First-principles data

Within HSE06, CaSrO₂ (P4/mmm) (remark: doubtful: it includes the strain energy of another functional's geometry) is found to have an energy of mixing from SrO and CaO in the Fm-3m structure of 50.39 meV/atom.
Within RPA@r2SCAN, Ca₃SrO₄ (Pm-3m) is found to have an energy of mixing from SrO and CaO in the Fm-3m structure of 37.16 meV/atom.